Computed values

GaN, N self-interstitial, charge +1, spin 1, about Cs symmetry, nucleus: N with 1 N at 1.26 Å and 2 Ga at 1.96 Å, part of the defect and with the most spin, mean of 2 alike
functional: PBEsol on HSE06 geometries
¹⁴N isotropic hyperfine coupling constant: 6.96 MHz
b(¹⁴N) in A∥ = a + 2b: 10.8 MHz
quadrupolar coupling constant C$_{Q}$ for nitrogen-14: 0.64 MHz
spin-up minus spin-down electron count in the atom's Voronoi cell: 0.743 electrons

Ag (space group Fm$\bar{3}$m), atomic Cl adsorbate on the (111)-oriented surface, stepped (332) slab, no reconstruction, step type: B (close-packed, triangular microfacet), terrace width: 13.2 Å, coverage: 1 Cl per 8.6 Å of step, site: step, bonded neighbors: 2 edge Ag
functional: DFT-PBEsol
remark: not checked against measurements
energy relative to the most stable terrace site: -0.16 eV

InGaZnO$_{4}$ (amorphous), O atom (bonded to 2 In, 1 Ga and 1 Zn at 1.86 to 2.20 Å), quenched structure 7, no defects
functional: HSE06 on r2SCAN geometries
remark: such values missed their lab check; a learned potential made the glass
oxygen-17 quadrupolar coupling C_Q: -3.12 MHz

amorphous In-Ga-Zn oxide (In:Ga:Zn = 1:1:2), Zn atom (bonded to 4 O; 3.30 Å from the defect) at interstitial H (charge -1; as H on metal; nearest metals Ga at 1.6 Å, Zn at 2.1 Å, Zn at 3.0 Å, In at 3.2 Å and Zn at 3.3 Å)
functional: LAK on r2SCAN geometries
remark: such values missed their lab check; a learned potential made the glass; usually not the lowest form at this charge; includes a lasting rearrangement of the glass
C_Q (e²qQ/h) of ⁶⁷Zn: 13.2 MHz

the gas-phase reaction HfCpCl3 + Si(OOH)(OSiH3)3 → Hf(OOSi(OSiH3)3)CpCl2 + HCl, second reactant: a molecular model of a hydroperoxide; surface modeled: silica
functional: ωB97X-D3(BJ)
remark: the new group bends back onto the metal, which a surface may not allow
ΔS$_{r}$(T = 298 K, P = 1 bar): -78.2 J/(mol K)
ΔZPE of reaction: -10.7 kJ mol⁻¹

vacant N site near the interface of Si$_{3}$N$_{4}$ on both polar faces of Al$_{0.25}$Ga$_{0.75}$N, 1.2 Å into the amorphous Si3N4 from interface 1, the metal face, (0001), of Al0.25Ga0.75N against Si3N4, at a site bonded to 1 Ga + 2 Si
functional: HISS
remark: one site in one model; shallow levels aren't counted
preferred charge state in the p-type limit (Fermi level at the Al$_{0.25}$Ga$_{0.75}$N VBM): 3 e
stable charge state at the CBM of Al$_{0.25}$Ga$_{0.75}$N: -1 e

isolated neutral B–Ca atom pair, for the lowest-energy unrestricted determinant found
functional: scalar-relativistic r2SCAN
number of spin-up minus spin-down electrons with the atoms 1.4 Å apart: 1
number of spin-up minus spin-down electrons with the atoms 1.5 Å apart: 1
number of spin-up minus spin-down electrons with the atoms 1.6 Å apart: 1
number of spin-up minus spin-down electrons with the atoms 1.8 Å apart: 3
number of spin-up minus spin-down electrons with the atoms 2 Å apart: 3
number of spin-up minus spin-down electrons with the atoms 2.2 Å apart: 3

aqueous-phase [Ga(C$_{3}$H$_{2}$O$_{4}$)$_{2}$(H$_{2}$O)$_{2}$]−, octahedral, singlet, ligand bound by 4 carboxyl O; ligand, in any protonation state: malonate
functional: B3LYP-D4/C-PCM with no outer waters
bond distance d(O–H) for the H with the most positive atomic charge: 0.972 Å
ZPVE: 419.3 kJ mol⁻¹
coordination number of Ga: 6

the reaction cyclo[C(CH3)(SiCl3)CHCHCHCH]* → (MeCp)* + SiCl3* on Si-terminated PtSi(011) (axes b < a < c)
functional: optB88-vdW//rev-vdW-DF2
remark: not checked against measurements
Δ$_{r}$E for separately adsorbed species: -0.60 eV

the gas-phase addition WOCl4 + H2O → W(OH)2Cl4
functional: ωB97M-V//ωB97X-D3(BJ)
remark: not checked against measurements
Δ‡H at 298 K (singlet PES, referenced to separated reactants): 89.6 kJ mol⁻¹

H-transfer step from adsorbed CH₂CHC(O)CCHC to the Mo(110) surface, CH₂CHC(O)CCHC* → CHCHC(O)CCHC* + H*
functional: RPBE//rev-vdW-DF2
remark: not checked against measurements
Δ$_{r}$E for separately adsorbed species: -0.45 eV

CH$_{3}$OH(ads) on Rh(111)
functional: detailed balance with unit sticking on rev-vdW-DF2
remark: this method missed its lab check on binding energies
log10(k$_{des}$/s⁻¹) at 200 °C: 9.7
log10(k$_{des}$/s⁻¹) at 300 °C: 10.7
log10(k$_{des}$/s⁻¹) at 400 °C: 11.4

amorphous phase of Al$_{2}$O$_{3}$, one Ne atom, at one supercell's bottleneck, ringed by 6 Al and 6 O atoms and centred 0.68 Å from the nearest atom of the empty host, with a closest Ne–O contact of 2.17 Å
functional: transition-state theory on r2SCAN+rVV10
remark: not checked against measurements; a learned potential made the glass; bonds of the glass change; uncertain by an order of magnitude or more; a real film may be far more permeable
cell-specific log10 permeability (mol/(m s Pa), dilute gas, T = 25 °C): -72.7
cell-specific log10 permeability (mol/(m s Pa), dilute gas, T = 200 °C): -51.0
cell-specific log10 permeability (mol/(m s Pa), dilute gas, T = 400 °C): -40.0

GaP, F interstitial, net charge -1 e
functional: r2SCAN + T-matrix
remark: not checked against measurements; the defect's scattering is probably a little low; a weak resonance can come from the cell's size
phonon-scattering resonance frequency f$_{res}$: 2.2 THz

gaseous TaCl(OEt), name: chloro(ethoxo)tantalum
functional: r2SCAN-D4//ωB97X-D3(BJ)
remark: not checked against measurements; a ground state's spin is unsure
vertical IP: 7.26 eV
AIE: 6.96 eV
vertical electron affinity (VEA): 0.55 eV
electron affinity (adiabatic): 0.61 eV
E(neutral) − E(anion) at the anion's equilibrium geometry: 0.82 eV

the gas-phase dissociative electron attachment e⁻ + GeH(OH) → GeH⁻ + OH
functional: r2SCAN-D4//ωB97X-D3(BJ)
remark: not checked against measurements
thermochemical threshold at 0 K: 2.87 eV

gas-phase reaction HfCl4 + SiH3OH → Hf(OSiH3)Cl3 + HCl, second reactant: a molecular model of a lone silanol, in its smallest model; surface modeled: silica
functional: ωB97X-D3(BJ)
ΔS‡(298 K, 1 bar) relative to separated reactants on the singlet surface: -158.4 J/(mol K)
ΔE$_{ZPE}$ (singlet TS minus separated reactants): -7.8 kJ mol⁻¹

gas-phase silylation Ni(CH2CHCH2)Cp + Si2H6 → Ni(SiH3)Cp + SiH3CH2CHCH2
functional: transition-state theory with Eckart tunneling on ωB97M-V//ωB97X-D3(BJ)
remark: not checked against measurements; needs a change of spin, so may be far slower
log10 of the singlet-channel high-pressure limiting rate coefficient in cm³ molecule⁻¹ s⁻¹ at 100 °C: -21.9
log10 of the singlet-channel high-pressure limiting rate coefficient in cm³ molecule⁻¹ s⁻¹ at 200 °C: -20.4
log10 of the singlet-channel high-pressure limiting rate coefficient in cm³ molecule⁻¹ s⁻¹ at 300 °C: -19.3
log10 of the singlet-channel high-pressure limiting rate coefficient in cm³ molecule⁻¹ s⁻¹ at 400 °C: -18.6

clean W(110) surface, N atom (in H7NSi3; bonded to 3 Si, and to W of the surface) of reacted trisilylamine (split into H8NSi3 (on W) and H (on W)), adsorbed at an areal density of 0.88/nm²
functional: r2SCAN ΔSCF on r2SCAN+rVV10 geometries
remark: its lab check passed, but had no case like this; other products may be lower
N 1s core-electron binding energy (CEBE) from E$_{F}$ on a scale anchored to one measured line: 397.37 eV

amorphous Al$_{2}$O$_{3}$/amorphous InGaZn$_{4}$O$_{7}$ heterostructure, model's only Zn atom bonded to six O in the amorphous InGaZn4O7 in a stack
functional: PBEsol on HSE06 geometries
remark: atoms' shifts narrowly missed their lab check; one small model of the interface
initial-state Zn 2p binding energy minus the mean value inside amorphous InGaZn$_{4}$O$_{7}$: -0.72 eV

lone Ta atom on free-standing trigonal-prismatic (1H) monolayer MoS$_{2}$ with two O replacing the stacked S pair of one column, adatom binding site, substrate supercell of 81 atoms
functional: HSE06+rVV10 on r2SCAN+rVV10 geometries
highest occupied level relative to vacuum on the atom side: -4.85 eV
E$_{LUMO}$ − E$_{vac}$ (atom side): -4.11 eV

isolated neutral Ge–Cd atom pair, lowest state found, E(AB) − E(A) − E(B)
functional: scalar-relativistic CCSD(T)
remark: not checked against measurements
E$_{int}$ at R = 2.4 Å: -0.396 eV

breakup of the free negative ion WOBr₄⁻ into WBr₄⁻ and O fragments
functional: ωB97M-V//ωB97X-D3(BJ)
remark: not checked against measurements; unsure, as CCSD(T) disagrees
energy change on dissociation at 0 K: 7.19 eV

dimerized Ge(100)-(2×1) slab with one Ge–OH and one Ge–H bond per dimer (all Ge–OH on the same side of the row), band of the O-H stretch of OH bonded to Ge (4 modes per cell), computational cell 1.3 nm² in area
functional: DFT-PBEsol
remark: not checked against measurements
IR band intensity per simulation cell (electric field along the surface normal): 66 km/mol

m-phase HfO$_{2}$(001) on an amorphous SiO$_{2}$ layer, O vacancy (charge +2; 3.5 Å into the amorphous SiO2 from the interface; nearest its centre are Si at 2.2 Å, O at 2.4 Å and O at 2.6 Å) in a stack
functional: PBEsol on HSE06 geometries
remark: atoms' shifts narrowly missed their lab check; one small model of the interface; includes a wider rearrangement of the stack; atoms move off their sites
defect-induced initial-state ΔE$_{B}$(O 1s) for one atom at a distance of 3.7 Å from the defect center: 0.52 eV
defect-induced initial-state ΔE$_{B}$(Si 2p) for one atom at a distance of 3.9 Å from the defect center: 1.72 eV
defect-induced chemical shift of the oxygen 1s binding energy (initial state, one atom, lower-valued of 2 environments at 4.0 Å from the defect centre): 0.79 eV
initial-state O 1s BE shift due to the defect for the atom with the higher of 2 distinct values 4.0 Å from its center: 2.60 eV
defect-induced chemical shift of the silicon 2p binding energy (initial state, one atom, lower-valued of 2 environments at 4.0 Å from the defect centre): 0.96 eV
initial-state Si 2p BE shift due to the defect for the atom with the higher of 2 distinct values 4.0 Å from its center: 1.07 eV

gaseous GeClBr2, name: dibromochlorogermyl radical
functional: ωB97X-D3(BJ)
ZPVE: 0.087 eV

O vacancy in a-In$_{2}$O$_{3}$, electron chemical potential at the CBM, 21 sampled sites that can bind excess electrons
functional: DFT-r2SCAN
remark: a learned potential made the glass; not checked against measurements
percentage of sites whose stable charge state is +2: 100 %

TaN (space group P$\bar{6}$m2), C bound to the N vacancy, C at a site neighboring 6 Ta
functional: DFT-r2SCAN
lowest of the three local vibrational mode energies of C (host atoms fixed): 79 meV
C vibrational energy ħω (middle of three modes, frozen host lattice): 79 meV
vibrational quantum hν of C in a rigid host (stiffest of three modes): 86 meV

Nd-doped orthorhombic Pbcn HfO$_{2}$ with 6.25% of cation sites doped and charge-compensating O vacancies on 1.56% of O sites, fully relaxed Hf$_{30}$Nd$_{2}$O$_{63}$ supercell, one special quasi-random structure
functional: DFT-PBEsol
remark: not checked against measurements
energy difference from the polar Pca2_1 phase, E − E(Pca2_1): 78.2 meV per formula unit

the gas-phase oxidative addition MoCl4 + Si2H6 → Mo(SiH3)2Cl4
functional: ωB97M-V//ωB97X-D3(BJ)
remark: this method missed its lab check on transition metals' reaction enthalpies
enthalpy change of the reaction at 298 K: 108.7 kJ mol⁻¹
Gibbs free energy of the products relative to the reactants at 100 °C and 1 bar: 176.7 kJ mol⁻¹
Gibbs free energy of the products relative to the reactants at 200 °C and 1 bar: 194.6 kJ mol⁻¹
Gibbs free energy of the products relative to the reactants at 300 °C and 1 bar: 212.3 kJ mol⁻¹
Gibbs free energy of the products relative to the reactants at 400 °C and 1 bar: 229.7 kJ mol⁻¹

AlN(10-10), with one NH2 on each top Al and one H on each top N, surface N atom (bonded to 2 H and Al, and to Hf of the adsorbate; donating an H bond to N; 0.1 Å above the adsorbate-free surface's top heavy atom) beside the adsorbed product of the step N-H* + Hf(NEtMe)4 → N-Hf(NEtMe)3* + HNEtMe, coverage 1.08 per nm²
functional: r2SCAN+rVV10
remark: the product may have lower forms
d(N–H): 1.02 Å
d(N–Al): 1.88 Å
r(N_surf–Hf_ads): 2.41 Å
H···N distance as donor D in D–H···N: 2.24 Å

Mg and Zr co-doped wurtzite AlN (16.7% and 16.7% of cation sites, respectively), σ = 0, monodomain, single SQS configuration, Al$_{32}$Mg$_{8}$Zr$_{8}$N$_{48}$
functional: r2SCAN+rVV10
remark: not checked against measurements
e33 piezoelectric coefficient: 2.37 C m⁻²
e31 piezoelectric coefficient: -0.70 C m⁻²
e15 piezoelectric coefficient: -0.31 C m⁻²
e$_{31}$,f: -1.93 C m⁻²